Computed values

Task: estimate the Stillinger-Weber (force field) result for orthorhombic Hg2SeTe (No. 26).
Answer: cell volume per atom 30.8 Å3/atom